{"compound": "β-Ga2O3", "space_group": "C2/m", "system": "Be on Ga's site next to Li on Ga's site, charge -2, spin 1/2, on the Ga site with 4 O at a mean 1.84 Å and the Ga site with 6 O at a mean 2.00 Å, about C1 symmetry, nucleus: Ga with 4 O at 1.82 to 1.88 Å, 1.88 Å from the atom with the most spin", "method": "r²SCAN on HSE06 geometries", "quadrupole coupling eQVzz/h of ⁶⁹Ga [MHz]": 24.0, "net spin on the atom (in its Voronoi cell) [electrons]": -0.008}
{"compound": "wurtzite GaN", "space_group": "P63mc", "system": "As on N's site next to interstitial F, charge 0, spin 1/2, about Cs symmetry, nucleus: Ga with 4 N at 1.93 to 1.95 Å, 4.5 Å from the atom with the most spin, mean of 2 alike", "method": "PBEsol on HSE06 geometries", "remark": "this charge is never the stable one", "quadrupole coupling eQVzz/h of ⁶⁹Ga [MHz]": 6.30, "net spin on the atom (in its Voronoi cell) [electrons]": 0.004}